DFT results

[PBE+D3] ordered Ba₀.₂₅Sr₀.₇₅ (space group Fm-3m) (remark: doubtful: it includes the strain energy of another functional's geometry): alloy formation energy referenced to the Im-3m phases of barium and strontium = 6.903 meV/atom